With r²SCAN, we obtain for chalcopyrite MgSiSb2 a net magnetic moment of 0.00 μB/atom.
With r²SCAN, we obtain for BiAlO3 in Cm a net magnetic moment of 0.00 μB/atom.
Calculations on BiI3 in P6322 with r2SCAN+rVV10 yield a net magnetic moment of 0.00 μB/atom.
Calculations on Sc2AsSe in R-3m with r²SCAN yield a net magnetic moment of 0.00 μB/atom.
Calculations on SrMg2RuH8 in P-3m1 with r²SCAN yield a net magnetic moment of 0.00 μB/atom.
With r2SCAN+rVV10, we obtain for RbCN in Pmmn a net magnetic moment of 0.00 μB/atom.
Calculations on LaThN2Br in P2/m with r2SCAN+rVV10 yield a net magnetic moment of 0.00 μB/atom.
With r²SCAN, we obtain for Ti2H in Pn-3m a net magnetic moment of 0.00 μB/atom.
With r²SCAN, we obtain for cubic RbBH4 in F-43m a net magnetic moment of 0.00 μB/atom.
With r2SCAN+rVV10, we obtain for TlTcO4 in P21/c a net magnetic moment of 0.00 μB/atom.
With r2SCAN+rVV10, we obtain for PbBr2 in R-3m a net magnetic moment of 0.00 μB/atom.
With rev-vdW-DF2, we obtain for TlHgF2 in C2/m a net magnetic moment of 0.00 μB/atom.
With r²SCAN, we obtain for Rb2ZnO2 in Cmcm a net magnetic moment of 0.00 μB/atom.
Calculations on Li2MnAgB4 in P-6m2 with r2SCAN+rVV10 (remark: the magnetic order is undecided) yield a net magnetic moment of 0.33 μB/atom.
With r2SCAN+rVV10, we obtain for Ti2CSb2 in I4/mmm a net magnetic moment of 0.00 μB/atom.
With r2SCAN+rVV10, we obtain for TlCu2S2 in I4/mmm a net magnetic moment of 0.00 μB/atom.